First-principles data

formula, case, functional, remark, core-level C 1s binding-energy shift (relative to C bonded to 3 C and Sn in gaseous Sn(tBu)(NMe2)3) [eV], initial-state part of the C 1s shift (relative to C bonded to 3 C and Sn in gaseous Sn(tBu)(NMe2)3) [eV], final-state (screening) part of the C 1s shift (relative to C bonded to 3 C and Sn in gaseous Sn(tBu)(NMe2)3) [eV]
α-cristobalite SiO2(101) surface with 4.9 single silanol groups per nm², "C atom (in C8H21N2Sn; bonded to 3 C and Sn) of the adsorbed product of the step O-H* + Sn(tBu)(NMe2)3 → O-Sn(tBu)(NMe2)2* + HNMe2, adsorbed at a surface density of 0.61 × 10¹⁴ per cm²", r2SCAN ΔSCF on r2SCAN+rVV10 geometries, not checked against measurements; the product may have lower forms, 0.73, 1.34, -0.61